First-principles data

MgBiCsTeO6 (space group P312) by r2SCAN+rVV10 -> density ρ 5.09 g cm⁻³, energy relative to the most stable decomposition products 111 meV atom⁻¹, cohesive energy Ec 4.13 eV atom⁻¹
Re3GeAs6 (space group I4/mmm) by r2SCAN+rVV10 -> density ρ 10.78 g cm⁻³, energy relative to the most stable decomposition products 17 meV atom⁻¹, cohesive energy Ec 4.78 eV atom⁻¹
ordered Sr2.5Ca0.5Ir2O9 (space group Pc) by r²SCAN -> density ρ 6.40 g cm⁻³, energy relative to the most stable decomposition products 48 meV atom⁻¹, cohesive energy Ec 5.09 eV atom⁻¹
AlPd5Te2 (space group I4/mmm) by r²SCAN -> density ρ 8.87 g cm⁻³, energy relative to the most stable decomposition products 190 meV atom⁻¹, cohesive energy Ec 3.95 eV atom⁻¹, N(EF) 0.52 per eV per atom
Zr3C2Te (space group R-3m) by r²SCAN -> density ρ 6.56 g cm⁻³, energy relative to the most stable decomposition products 142 meV atom⁻¹, cohesive energy Ec 6.65 eV atom⁻¹, N(EF) 0.49 per eV per atom
LuCaLi3SiN4 (space group C2/m) by r²SCAN -> density ρ 5.02 g cm⁻³, energy relative to the most stable decomposition products 141 meV atom⁻¹, cohesive energy Ec 4.62 eV atom⁻¹
Sc16CsTe20 (space group C2/m) by r2SCAN+rVV10 -> density ρ 5.38 g cm⁻³, energy relative to the most stable decomposition products 12 meV atom⁻¹, cohesive energy Ec 4.63 eV atom⁻¹, N(EF) 0.42 per eV per atom
Pb2Cu5Hf8 (space group Cmmm) by r²SCAN -> density ρ 12.19 g cm⁻³, energy relative to the most stable decomposition products 59 meV atom⁻¹, cohesive energy Ec 5.18 eV atom⁻¹, N(EF) 0.58 per eV per atom
TiTe2 (space group R-3m) by r2SCAN+rVV10 -> density ρ 5.94 g cm⁻³, energy relative to the most stable decomposition products 12 meV atom⁻¹, cohesive energy Ec 4.13 eV atom⁻¹, N(EF) 0.40 per eV per atom; vs experimental value: TiTe2 (P-3m1): cohesive energy 3.84 eV per atom (heats of formation); TiTe2 (hexagonal, P-3m1): density 6.34 g/cm³
Mo2WSc (space group P4/nmm) by r²SCAN -> density ρ 9.95 g cm⁻³, energy relative to the most stable decomposition products 21 meV atom⁻¹, cohesive energy Ec 5.79 eV atom⁻¹, N(EF) 0.53 per eV per atom
MnKO2 (space group Cmcm) by r2SCAN+U -> density ρ 3.04 g cm⁻³, energy relative to the most stable decomposition products 49 meV atom⁻¹
FeOsIrGe (space group F-43m) by r²SCAN -> density ρ 15.53 g cm⁻³, energy relative to the most stable decomposition products 207 meV atom⁻¹, cohesive energy Ec 5.94 eV atom⁻¹, N(EF) 0.49 per eV per atom
CsIr2B2 (space group P4/mmm) by r2SCAN+rVV10 -> density ρ 9.15 g cm⁻³, energy relative to the most stable decomposition products 445 meV atom⁻¹, cohesive energy Ec 5.53 eV atom⁻¹, N(EF) 0.56 per eV per atom
KPb5ScO12 (space group Cm) by r2SCAN+rVV10 -> density ρ 7.28 g cm⁻³, energy relative to the most stable decomposition products 34 meV atom⁻¹, cohesive energy Ec 4.35 eV atom⁻¹
TaTiMgLiO6 (space group R3) by r²SCAN -> density ρ 5.69 g cm⁻³, cohesive energy Ec 6.36 eV atom⁻¹
Al2Ga2Cu6HfGe2 (space group Immm) by GGA-PBEsol -> density ρ 8.27 g cm⁻³, N(EF) 0.26 per eV per atom